Calculated properties

At the PET-OMAD-S (machine-learned potential) level, Na2Cd2AsP (space group P-4m2) shows a C44 of 23.53 GPa, a ν_VRH of 0.258, a vL (polycrystal) of 4.099 km s⁻¹, a transverse wave speed cT in a polycrystalline solid of 2.342 km s⁻¹ and a Debye characteristic temperature from elastic data of 275.7 K.

According to SevenNet-0 (machine-learned potential), IrRh4 (space group I4/m) has a C44 of 91.99 GPa, a ν_VRH of 0.385, a vL (polycrystal) of 4.924 km s⁻¹, a transverse wave speed cT in a polycrystalline solid of 2.126 km s⁻¹ and a Debye characteristic temperature from elastic data of 294.7 K.

According to HSE06, Ca2NiO3F (space group P4/nmm) has a C44 of 38.97 GPa, a maximum local spin moment of 0.818 Bohr magnetons, a ν_VRH of 0.310, a vL (polycrystal) of 7.080 km s⁻¹, a transverse wave speed cT in a polycrystalline solid of 3.715 km s⁻¹ and a Debye characteristic temperature from elastic data of 542.6 K.

At the PET-OMat-S (machine-learned potential) level, Pd5Pt (space group P-62m) shows a C44 of 27.13 GPa, a ν_VRH of 0.401, a vL (polycrystal) of 4.150 km s⁻¹, a transverse wave speed cT in a polycrystalline solid of 1.690 km s⁻¹ and a Debye characteristic temperature from elastic data of 229.0 K.

According to MACE-MPA-0 (machine-learned potential), Hg2Zn3SSe4 (space group R3m) has a C44 of 16.11 GPa, a ν_VRH of 0.333, a vL (polycrystal) of 3.532 km s⁻¹, a transverse wave speed cT in a polycrystalline solid of 1.769 km s⁻¹ and a Debye characteristic temperature from elastic data of 200.2 K.

According to PBEsol, ZrFeCoGa (space group F-43m) has a C44 of 99.86 GPa, a ν_VRH of 0.283, a vL (polycrystal) of 6.096 km s⁻¹, a transverse wave speed cT in a polycrystalline solid of 3.352 km s⁻¹ and a Debye characteristic temperature from elastic data of 470.5 K.

According to MACE-MPA-0 (machine-learned potential), CrPt7 (space group I4/mmm) has a C44 of 89.02 GPa, a ν_VRH of 0.358, a vL (polycrystal) of 4.301 km s⁻¹, a transverse wave speed cT in a polycrystalline solid of 2.025 km s⁻¹ and a Debye characteristic temperature from elastic data of 273.2 K.

According to r2SCAN, HfPdCuIn (space group F-43m) has a C44 of 78.38 GPa, a ν_VRH of 0.368, a vL (polycrystal) of 4.286 km s⁻¹, a transverse wave speed cT in a polycrystalline solid of 1.960 km s⁻¹ and a Debye characteristic temperature from elastic data of 256.7 K.

At the MACE-MPA-0 (machine-learned potential) level, CsRhSe2 (space group R-3m) shows a C44 of 20.95 GPa, a ν_VRH of 0.281, a vL (polycrystal) of 3.496 km s⁻¹, a transverse wave speed cT in a polycrystalline solid of 1.929 km s⁻¹ and a Debye characteristic temperature from elastic data of 215.8 K.

At the PET-OMAD-S (machine-learned potential) level, In6AlP7 (space group R3m) shows a C44 of 27.59 GPa, a ν_VRH of 0.294, an empirically estimated Vickers hardness of 4.798 GPa, a vL (polycrystal) of 4.924 km s⁻¹, a transverse wave speed cT in a polycrystalline solid of 2.661 km s⁻¹ and a Debye characteristic temperature from elastic data of 303.8 K.

According to r2SCAN, Cu2AuAl (space group P4/mmm) (on the lattice of Pd2AuAl) has a C44 of 46.09 GPa.

At the MACE-MPA-0 (machine-learned potential) level, NaLaNb2O6 (space group P4/mmm) shows a C44 of 29.36 GPa, a ν_VRH of 0.364, a vL (polycrystal) of 6.844 km s⁻¹, a transverse wave speed cT in a polycrystalline solid of 3.164 km s⁻¹ and a Debye characteristic temperature from elastic data of 448.3 K.

At the r2SCAN level, HgCd5S4Te2 (space group P3m1) shows a C44 of 12.51 GPa, a ν_VRH of 0.369, a vL (polycrystal) of 3.582 km s⁻¹, a transverse wave speed cT in a polycrystalline solid of 1.632 km s⁻¹ and a Debye characteristic temperature from elastic data of 179.2 K.

According to r2SCAN, V3GaC (space group Pm-3m) (on the lattice of Ti3GaC) has a C44 of 79.09 GPa, a maximum local spin moment of 1.279 Bohr magnetons, a ν_VRH of 0.099, a vL (polycrystal) of 6.192 km s⁻¹, a transverse wave speed cT in a polycrystalline solid of 4.130 km s⁻¹ and a Debye characteristic temperature from elastic data of 554.4 K.

According to PET-OMat-S (machine-learned potential), Ga2Al4N5P (space group P3m1) has a C44 of 81.93 GPa, a ν_VRH of 0.258, an empirically estimated Vickers hardness of 13.18 GPa, a vL (polycrystal) of 8.249 km s⁻¹, a transverse wave speed cT in a polycrystalline solid of 4.714 km s⁻¹ and a Debye characteristic temperature from elastic data of 676.0 K.

According to MACE-MPA-0 (machine-learned potential), LaYP2 (space group R-3m) has a C44 of 60.87 GPa, a ν_VRH of 0.222, a vL (polycrystal) of 5.538 km s⁻¹, a transverse wave speed cT in a polycrystalline solid of 3.310 km s⁻¹ and a Debye characteristic temperature from elastic data of 372.4 K.

At the MACE-MPA-0 (machine-learned potential) level, RuAl5 (space group P-3m1) shows a C44 of 32.73 GPa, a ν_VRH of 0.308, a vL (polycrystal) of 5.903 km s⁻¹, a transverse wave speed cT in a polycrystalline solid of 3.110 km s⁻¹ and a Debye characteristic temperature from elastic data of 413.8 K.

According to PBEsol, InGa5PSb5 (space group P3m1) has a C44 of 26.21 GPa, a ν_VRH of 0.267, an empirically estimated Vickers hardness of 4.335 GPa, a vL (polycrystal) of 4.076 km s⁻¹, a transverse wave speed cT in a polycrystalline solid of 2.298 km s⁻¹ and a Debye characteristic temperature from elastic data of 250.4 K.

At the MACE-MPA-0 (machine-learned potential) level, KNaSrCaCl6 (space group R3) shows a C44 of 11.61 GPa, a ν_VRH of 0.313, a vL (polycrystal) of 3.963 km s⁻¹, a transverse wave speed cT in a polycrystalline solid of 2.067 km s⁻¹ and a Debye characteristic temperature from elastic data of 219.3 K.

According to PET-OMat-S (machine-learned potential), Hf8NiCu3 (space group P4/mmm) has a C44 of 65.06 GPa, a ν_VRH of 0.315, a vL (polycrystal) of 3.872 km s⁻¹, a transverse wave speed cT in a polycrystalline solid of 2.013 km s⁻¹ and a Debye characteristic temperature from elastic data of 253.4 K.

At the SevenNet-0 (machine-learned potential) level, Mo2TiN (space group P6_3/mmc) shows a C44 of 27.72 GPa, a ν_VRH of 0.419, a vL (polycrystal) of 6.056 km s⁻¹, a transverse wave speed cT in a polycrystalline solid of 2.259 km s⁻¹ and a Debye characteristic temperature from elastic data of 323.5 K.

According to PET-OMat-S (machine-learned potential), LaPtSn2Si (space group I4mm) (on the lattice of LaPtGe2Si) has a C44 of 57.66 GPa, a ν_VRH of 0.369, a vL (polycrystal) of 4.921 km s⁻¹, a transverse wave speed cT in a polycrystalline solid of 2.239 km s⁻¹ and a Debye characteristic temperature from elastic data of 277.7 K.

According to MACE-MPA-0 (machine-learned potential), KRbLa2O4 (space group P-6m2) has a C44 of 18.38 GPa, a ν_VRH of 0.276, a vL (polycrystal) of 4.662 km s⁻¹, a transverse wave speed cT in a polycrystalline solid of 2.594 km s⁻¹ and a Debye characteristic temperature from elastic data of 318.5 K.

At the SevenNet-0 (machine-learned potential) level, NaCdAsO4 (space group I-4) shows a C44 of 19.08 GPa, a ν_VRH of 0.317, a vL (polycrystal) of 3.752 km s⁻¹, a transverse wave speed cT in a polycrystalline solid of 1.941 km s⁻¹ and a Debye characteristic temperature from elastic data of 250.3 K.